NbWTiVO₈ in Cm by LDA -> volume 11.9 Å³ per atom
ordered Ga₁.₅Al₁.₅Sb₁.₅As₀.₅Bi in Cm, P = 3 GPa by PBE -> volume 28.2 Å³ per atom